Formula	Symmetry	Theory	Remark	Energy of mixing from ScSbS and ScSbSe in the P4/nmm structure [meV/atom]
tetragonal Sc4Sb4Se3S	I4mm	r2SCAN-L	doubtful: it includes the strain energy of another functional's geometry	5.292
tetragonal Sc2Sb2SeS	P4mm	r2SCAN-L	doubtful: it includes the strain energy of another functional's geometry	9.033